DFT results

With PBE, we obtain for ClO3Rb [R3m, no. 160] (+0.8% axial strain in the [1-100] direction) (remark: without LO-TO splitting) a highest-frequency Γ mode without LO–TO splitting of 876 cm^-1.
With PBE, we obtain for AgLiTaNbO6 [R3] a cell volume per atom of 12.0 Å³/atom.
Calculations on CdZn2HgSe2Te2 [Cmm2] with SevenNet-0+D3(BJ) (machine-learned potential) yield a B0 of 49 GPa.
With PBE+D3(BJ), we obtain for BiS3Sb [R3m, no. 160] (+1.5% axial strain in the [1-100] direction) a cell volume per atom of 24.6 Å³/atom.
Calculations on cubic strontium titanate [Pm-3m, no. 221] with PBE yield a relative energy E_rel (reference: P4/mbm structure) of 0.050 meV atom⁻¹.
Calculations on indium gallium aluminum nitride (InGaAl2N4) [I-4, no. 82] (-1.2% axial strain in the [100] direction) with r2SCAN+D3(BJ)-ATM yield an energy relative to the unstrained structure of 0.843 meV atom⁻¹ and a uniaxial tensile stress (negative in compression) of -1.885 GPa.
With GW (G₀W₀@PBE), we obtain for LiBr (lithium bromide) [P6_3/mmc, no. 194] ((10-10) in-plane biaxial strain of -1%) a calculated Eg (direct) of 7.050 eV. Experiment gives unstrained LiBr (NaCl structure, Fm-3m) a band gap of 7.95 eV.
With PBEsol, we obtain for cobalt nickel silicide (CoNi3Si8) [Pm-3m, no. 221] ((110) in-plane biaxial strain of +1.6%) a cell volume per atom of 13.1 Å³/atom.
With MS2, we obtain for barium strontium zirconium oxide (BaSrZr2O6) [Imm2, no. 44] ((010) in-plane biaxial strain of -3%) (remark: doubtful: it includes the strain energy of another functional's geometry) an energy relative to the unstrained structure of 42.19 meV atom⁻¹.
Calculations on scandium platinum gallium antimonide (Sc2Pt8GaSb) [R3m, no. 160] with MACE-MPA-0 (machine-learned potential) (remark: without LO-TO splitting) yield a highest-frequency Γ mode without LO–TO splitting of 243 cm^-1.
With PBE0, we obtain for AlSb (aluminum antimonide) [F-43m, no. 216] ((111) in-plane biaxial strain of +1.5%) a calculated Eg (direct) of 2.634 eV. When unstrained AlSb (zincblende, F-43m) is measured, the smallest direct gap is 2.22 eV.
With PBE, we obtain for baddeleyite-type NOTa ((001) in-plane biaxial strain of -1.5%) an effective mass of electrons of 0.74 mₑ.
With PBE, we obtain for tungsten titanium tin sulfide (WTi2SnS8) [C2/m, no. 12] (-1% axial strain in the [001] direction) a longest Ti bond length in the first coordination shell of 2.460 Å and an average Poisson strain of 0.196 %.
Calculations on SSeSn [P2/m, no. 10] (+3% axial strain along [001] at fixed cross-section) with MACE-MPA-0+D3(BJ) (machine-learned potential) yield a lowest ω_opt(Γ) (< 0 if imaginary) of 62.48 cm^-1.
With PBE, we obtain for the Ag-Cu-Au-Sn compound AgCuAu2Sn2 [Immm, no. 71] ((010) in-plane biaxial strain of -1%) an a-axis length of 3.987 Å, a cell length b of 4.332 Å, a length of lattice vector c of 13.71 Å, a density of 11.26 g/cm3, a mean nearest-neighbour (NN) spacing of 2.757 Å and a shortest Sn–neighbor distance in the first coordination shell of 2.771 Å.
Calculations on magnesium cobalt oxide (MgCo3O4) [P2/m, no. 10] (-3.6% axial strain in the [010] direction) with rigid-ion Morse (force field) (remark: doubtful) yield a cell volume per atom of 9.4 Å³/atom.
With PBEsol, we obtain for lithium gallium aluminum oxide (Li2GaAlO4) [C2/m, no. 12] ((010)-plane biaxial strain: +3%, cell clamped out of plane) an effective mass of electrons of 0.44 mₑ.
With LDA+SOC, we obtain for TiRu [Pm-3m] (on the lattice of HfRu) a DOS near EF (about ±0.2 eV) of 0.283 states/eV per atom and an average Fermi velocity of 5.913 10⁵ m/s.
Calculations on HfZrIn6 [I4mm] with PET-OMat-S (machine-learned potential) yield a B0 of 75 GPa.
Calculations on CrN6Nb2Ta2W [P-6, no. 174] with revPBE (remark: doubtful) yield a DOS near EF (about ±0.4 eV) of 0.508 states/eV per atom.
With PBE0@PBE, we obtain for Cd2SeTe [Cm] a calculated Eg (direct) of 1.918 eV.
With MACE-MPA-0 (machine-learned potential), we obtain for PbSi5C5Sn [Cm] (remark: without LO-TO splitting) a highest-frequency Γ mode without LO–TO splitting of 773 cm^-1.
Calculations on Mo2S3Te [P-6m2, no. 187] ((0001) in-plane biaxial strain of +2%) with MACE-MPA-0+D3(BJ) (machine-learned potential) yield an energy relative to the unstrained structure of 11.92 meV atom⁻¹ and a mean in-plane stress (negative in compression) of 4.745 GPa.
With PBE+U, we obtain for Y2FeO4 [Pbca] a calculated gap between occupied and unoccupied bands at the sampled k-points (may overestimate the band gap, reported as 0 below 0.1 eV) of 3.40 eV.
With PBE, we obtain for AlAsGaSb [R3m, no. 160] ((0001) in-plane biaxial strain of +1.6%) a cell volume per atom of 27.3 Å³/atom.
With PBEsol, we obtain for sodium iron zirconium oxide (NaFeZr2O6) [Amm2, no. 38] (remark: not the ground state) a cell volume per atom of 13.9 Å³/atom.
With HSE06, we obtain for a 2D slab of Sb2Te3 (antimony telluride) a CBM depth below vacuum of 4.23 eV.
Calculations on palladium nickel germanide (PdNiGe) [Amm2, no. 38] with PBEsol yield a calculated energy gap of 0.00 eV.
Calculations on Al5As4P [R3m, no. 160] (keeping the Ga5PAs4 lattice) with LDA yield a calculated energy gap of 1.43 eV.
Calculations on hafnium tantalum titanium oxide (HfTa2TiO8) [Pm, no. 6] (at 8 GPa) with HSE03 yield a magnetization M of 0.14 Bohr magnetons per atom.
With PBEsol, we obtain for vanadium carbide (V4C) [Pm-3m, no. 221] a DOS near EF (about ±0.2 eV) of 1.230 states/eV per atom.
Calculations on indium aluminum antimonide (InAl3Sb4) [R3m, no. 160] with PBE (remark: without LO-TO splitting) yield a highest-frequency Γ mode without LO–TO splitting of 312 cm^-1.